When alpha-NbPt₃ ((001) plane strained biaxially by +1%) is calculated with TPSS, the density of states within about 0.2 eV of the Fermi level is 0.601 states/eV per atom. When Cs2Na2NiPdSe4 (space group Pmm2) is calculated with HSE06, the calculated smallest direct gap is 1.728 eV and the hole mass (harmonic mean over directions) is 0.746 m_e.